Compound & Space group & System & Method & Result \\
\hline
La$_2$AgSi$_3$ (lanthanum silver silicide) & P$\bar{6}$m2 & - & HSE06 hybrid DFT & DOS near E$_F$ (about ±0.2 eV) 0.453 states/eV per atom \\
L12 TaIr$_3$ & - & pressurized to 2 GPa & DFT-LDA & DOS near E$_F$ (about ±0.2 eV) 0.360 states/eV per atom; average v$_F$ 6.247 10⁵ m/s \\
C1 Ge1 Sn2 & P6$_3$mc & ε$_{biax}$ = -1.2% in the (10$\bar{1}$0) plane & r2SCAN meta-GGA & DOS near E$_F$ (about ±0.2 eV) 0.156 states/eV per atom; E$_{strained}$ − E$_{unstrained}$ 3.215 meV per atom; mean in-plane stress σ$_∥$ (positive = tensile) -1.992 GPa \\
Cl2 Fe2 O1 S2 Sr2 & I4/mmm & uniaxially strained by +1% along [001] & optB86b-vdW & DOS near E$_F$ (about ±0.2 eV) 0.402 states/eV per atom; spin polarization around the Fermi energy -77.08 %; maximum site-projected spin moment 3.463 μB \\